According to LAK on r²SCAN geometries, an In atom (bonded to 6 O; 3.76 Å from the defect) at interstitial H (charge +1; as a hydroxyl; nearest metals Ga at 2.4 Å, Ga at 2.5 Å, Zn at 2.7 Å, Ga at 3.0 Å and Ga at 3.1 Å) in non-crystalline InGaZnO4 (remark: such values missed their lab check, which had only other elements; a learned potential made the glass) has a ¹¹⁵In quadrupolar coupling constant C_Q of 279 MHz.